Within PBEsol+DMFT, rhombohedral BiRhMg₂O₆ (R3) is found to have a largest lasting moment of a d shell in the paramagnet of 0.000 μB and a largest instantaneous moment of a d shell of 1.146 μB.
Within LDA, hexagonal GaZn₂Rh(112̄0) (P6₃/mmc) (10.4 Å film) is found to have a calculated band gap of 0.00 eV.
Within HSE06, Zn substituting for Pt in Pt2Al3 (P-3m1) (5.56% Zn) is found to have a density of states within about 0.4 eV of the Fermi level of 0.145 states/eV per atom.
Within TM, neutral Liᵢ in rhombohedral ordered ScP₀.₅As₀.₅ (R3̄m) (28-atom cell) is found to have a density of states within about 0.4 eV of the Fermi level of 0.154 states/eV per atom.